First-principles data

Task: estimate the LAK on r²SCAN geometries result for a Ga atom (bonded to 4 O; 2.63 Å from the defect) at an O vacancy holding two H (charge 0; as two H on metals; the missing O was bonded to 1 In and 2 Ga; nearest metals Ga at 1.9 Å, In at 2.4 Å, In at 3.1 Å, Ga at 3.3 Å and Ga at 3.4 Å) in amorphous In-Ga oxide (In:Ga = 1:2) (remark: such values missed their lab check; a learned potential made the glass; includes a lasting rearrangement of the glass).
Answer: quadrupole coupling C_Q of ⁷¹Ga -10.7 MHz

Q: What does r²SCAN+rVV10 give for an isolated slab with 5 metal-atom layers built from bulk P21/c ZrO2 in the (-111) orientation (H2O coverage of 3 per 44 Å² on each side) (remark: not checked against measurements)?
A: The mean bond length of O bound to 3 cations (at the surface) is 2.13 Å, the mean Bader charge of O bound to 3 cations (at the surface) is -1.32 e, the mean bond length of O bound to 4 cations (at the surface) is 2.19 Å, the mean Bader charge of O bound to 4 cations (at the surface) is -1.36 e, the mean bond length of OH bound to 1 cation (at the surface) is 2.21 Å and the mean Bader charge of OH bound to 1 cation (at the surface) is -0.71 e.

Q: What does RPBE//rev-vdW-DF2 give for the dissociation of SiH2Cl2* into SiHCl2* and H* on the Si-terminated C54 TiSi2(111) surface precovered with 8.8 Br atoms/nm² (supercell area of 1.36 nm²) (remark: the surface itself rearranges; the layer rearranges into a higher form than its reference, and a lower one may exist; an adsorbed state may be short-lived; the layer has a lower arrangement that the search missed; counts from the reactant's rearranged layer; the top may be too high, as its layer is in a higher form than the reactant's; the search may have missed a lower arrangement of the layer; may include a further rebuilding of the surface; the layer is metastable)?
A: The reverse activation barrier from the separately adsorbed products is 1.85 eV.

Task: estimate the harmonic transition-state theory on optB88-vdW//rev-vdW-DF2 result for F loss from SiFCH3* to give SiCH3* and F* on the Si-terminated (10-11) facet of hexagonal-phase MoSi2 (remark: the same calculation in rev-vdW-DF2 missed its lab check on barriers).
Answer: log10 of the forward rate constant in s⁻¹ (200 °C) 7.3, log10 of the forward rate constant in s⁻¹ (300 °C) 8.2, log10 of the forward rate constant in s⁻¹ (400 °C) 8.8 and log10 of the backward rate constant in s⁻¹ (300 °C, per site at unit coverages) 7.5

Q: What does r²SCAN with semicore states give for an In atom (bonded to 6 O at 2.15 to 2.34 Å) in amorphous In-Zn oxide (In:Zn = 2:1) (defect-free, quenched sample 2) (remark: such values missed their lab check, which had only other elements; a learned potential made the glass)?
A: The quadrupole coupling C_Q of ¹¹⁵In is -144 MHz.

Task: estimate the r²SCAN+rVV10 on rev-vdW-DF2 geometries result for an ordered monolayer of the thiol C12H23F3S (R-SH → RS* + ½ H2, R = 12,12,12-trifluorododecyl) on pristine (110) facet of Mo (4.09 molecules per square nanometre, with 2 in the computational cell) (remark: not checked against measurements).
Answer: reaction energy per molecule (from the uncoated surface and the gas, negative if favourable) -3.66 eV and work function of the uncoated surface 4.77 eV

Task: estimate the r²SCAN + transition-state theory with a kT/h prefactor result for an O vacancy near the interface of amorphous HfO2 on amorphous InGaZnO4 (6.3 Å into the amorphous InGaZnO4 from interface 1, total charge +1, reaction: H in the O vacancy → the vacancy + H on a nearby anion) (remark: one path at one site in one model; not checked against measurements).
Answer: log10 of the zero-point-corrected forward rate per second (at 125 °C) -3.3, log10 of the zero-point-corrected forward rate per second (at 400 °C) 3.6, log10 of the zero-point-corrected reverse rate per second (at 125 °C) -4.4 and log10 of the zero-point-corrected reverse rate per second (at 400 °C) 2.9

Task: estimate the rev-vdW-DF2 with HSE06 band edges result for magnesium at the aluminum position (Mg(Al)) in ordered Sc0.125Al0.875N [Cm, monoclinic] (ordered-alloy cell, site 2a, N coordination number 4, mean distance to these N atoms 1.91 Å, with elemental reference states as the atomic chemical potentials) (remark: not checked against measurements).
Answer: formation energy with Fermi level in mid gap 1.58 eV and most stable charge with Fermi level in mid gap -1 e

Task: estimate the r²SCAN ΔSCF on HSE06 geometries result for a Ga atom (bonded to 1 O at 1.81 Å and 3 N at 1.96 to 1.99 Å; 0.6 Å into the GaN from the interface) in a stack of SiO2/GaN(1-100) (remark: atoms' shifts narrowly missed their lab check; one small model of the interface).
Answer: core-level Ga 2p binding-energy shift (relative to the mean line inside the GaN) 0.18 eV

Q: What does DFT-PBEsol give for randomly distributed H interstitials in copper dialuminide [I4/mcm, tetragonal] (defect-to-lattice-site ratio 2.9:100)?
A: The density of states at the Fermi level is 0.32 states/(eV atom).

Task: estimate the HSE06 on r²SCAN geometries result for the monoclinic β polymorph of Ga2O3 (C2/m) with Ga-site Hf doping (site fraction 8.33%, dopant density 3.2×10²¹/cm³) (periodic neutral impurity centers, 6 O in the first coordination shell, pristine r2SCAN lattice vectors, non-SOC calculation) (remark: not checked against measurements).
Answer: number of free electrons per dopant 1 and computed band gap of the undoped host 4.151 eV

Q: What does r²SCAN+rVV10 give for HfCl4 adsorbed on a full inhibitor layer of tris(dimethylamino)(methyl)silane (bound by SiMe(NMe2)3 + H* → SiC5H15N2* + C2H7N; 1.4 per nm²) on amorphous SiO2 with 4.1 OH per nm² (1.45 nm² cell) (remark: one patch of a glass that a learned potential made; the slab has a lower form)?
A: The shortest distance from the molecule's Hf to the surface's O is 2.35 Å, the height of the precursor's Hf above the undisturbed layer's top heavy atom is -1.6 Å and the net Bader charge of the adsorbed molecule is -0.02 e.

Task: estimate the DFT-r2SCAN result for O vacancy with added Cl near the amorphous Al2O3/amorphous InGaZnO4 interface (0.4 Å deep in a-Al2O3, measured from interface 2) (remark: one site in one model; includes a wider rearrangement of the stack; an unsure charge correction; a lower structure may be missing; not checked against measurements).
Answer: passivation reaction energy (negative if exothermic) exchanging atoms with Cl2 molecules (Fermi level at mid-gap of amorphous InGaZnO4) 0.39 eV and passivation reaction energy (negative if exothermic) from HCl, releasing 1/2 H2 (Fermi level at mid-gap of amorphous InGaZnO4) 1.36 eV

Task: estimate the LAK on r²SCAN geometries result for an In atom (bonded to 5 O; to 6 O without the defect; 2.64 Å from the defect) at an O vacancy holding two H (charge +2; as one H on metal and a hydroxyl; the missing O was bonded to 2 In and 1 Zn; nearest metals In at 2.0 Å, In at 2.3 Å, Zn at 2.7 Å, Ga at 3.4 Å and Ga at 3.6 Å) in amorphous InGaZnO4 (remark: such values missed their lab check, which had only other elements; a learned potential made the glass; the structure isn't a minimum in HSE06).
Answer: quadrupole coupling C_Q of ¹¹⁵In 318 MHz

Task: estimate the RPBE result for YRh2Si2 [I4/mmm] (remark: not checked against measurements).
Answer: Fermi surface area summed over both spins 19.8 Å⁻², mean Fermi velocity 5.36 ×10⁵ m/s and density of states at the Fermi level 0.520 states/(eV atom)

Q: What does ωB97M-V//ωB97X-D3(BJ) give for the gas-phase dissociative electron attachment e⁻ + SnMe3(SiMe3) → SnMe2(SiMe3)⁻ + CH3 (remark: not checked against measurements)?
A: The thermochemical threshold energy at 0 K is 1.26 eV.

Task: estimate the LDA + Kubo-Greenwood on PBEsol geometries result for random substitution of gold by aluminum in AlAu [P2_1/m, monoclinic] (Au-site fraction 12%, overall site fraction 6.0/100, no phonons, direction-averaged) (remark: not checked against measurements; the perfect host distorts too; a cell changed shape, which a film might not allow).
Answer: residual resistivity 29.7 μΩ cm and residual resistivity per defect concentration 5.0 μΩ cm per % of sites

Task: estimate the DFT-r2SCAN result for an O atom (bonded to 3 In at 2.09 to 2.17 Å) in amorphous In-Ga-O with In:Ga = 2:1 (pristine, quenched model 1) (remark: such values missed their lab check; a learned potential made the glass).
Answer: quadrupole coupling C_Q of ¹⁷O 3.80 MHz and field-gradient asymmetry η 0.23

Task: estimate the DFT-r2SCAN result for TaN [Fm-3m] (in tension along [111], other stresses relaxed) (remark: in r2SCAN the structure is unstable, or nearly so, even before it's strained).
Answer: transverse strain (perpendicular to the load and to [1-10], at 60% tensile strain) -8.9 %

Q: What does r²SCAN+rVV10 give for the etch step (*Si)(*SiH)2SiCl + HCl(g) → (*SiH)2SiCl2 + *SiH (HCl breaking the Si-Si back bond) on (110)-oriented silicon in which every top surface atom carries one H atom (cell area 1.25 nm²) (remark: this method missed its lab check on barriers)?
A: The activation barrier (from the adsorbed state) is 2.27 eV, the transition-state energy (relative to the separated reactants) is 2.09 eV and the reverse barrier is 2.56 eV.

Task: estimate the r²SCAN ΔSCF result for phosphorus at the silicon position (P(Si)) in hafnium silicate [I4_1/amd, tetragonal] (charge +1, atom: Si with 4 O at 1.62 to 1.63 Å, 3.6 Å from the defect) (remark: such values missed their lab check; the frozen core may make Si's shifts 10 to 20% too large).
Answer: core-level Si 2p binding-energy shift (relative to the perfect crystal) 0.27 eV, initial-state part of the Si 2p shift (relative to the perfect crystal) 0.27 eV and final-state (screening) part of the Si 2p shift (relative to the perfect crystal) 0.00 eV

Task: estimate the r²SCAN+rVV10 result for the (101) surface of non-polar orthorhombic (Pbcn) Hf0.5Zr0.5O2 (with water at a chemical potential of -1.0 eV from a free molecule's energy at 0 K, lowest termination found) (remark: not checked against measurements).
Answer: surface energy 1.79 J/m² and water coverage 0 H2O per nm²

Task: estimate the transition-state theory on ωB97M(2)//PBE0-D3(BJ) result for the gas-phase reaction TaF4(NiPr2) → TaHF4 + iPrN=CMe2 (remark: not checked against measurements; the saddle lies below the separated products).
Answer: log10 of the high-pressure rate constant in s⁻¹ (200 °C) -6.2, log10 of the high-pressure rate constant in s⁻¹ (300 °C) -2.8 and log10 of the high-pressure rate constant in s⁻¹ (400 °C) -0.4

Q: What does transition-state theory on r²SCAN+rVV10 give for the reaction [C5H7O2]* + Mo(CO)6 → [C5H7O2]Mo(CO)5* + CO at a full inhibitor layer of acetylacetone (enol) (bound by Hacac → C5H7O2* + ½ H2; 2.7 per nm²) on clean (110) surface of tungsten (surface cell area 1.48 nm², p = 10 Pa) (remark: not checked against measurements; with estimated vibrations)?
A: The log10 of the net rate per site in s⁻¹, ignoring competing reactions (150 °C) is -22.6, the log10 of the net rate per site in s⁻¹, ignoring competing reactions (250 °C) is -18.8 and the log10 of the net rate per site in s⁻¹, ignoring competing reactions (350 °C) is -16.1.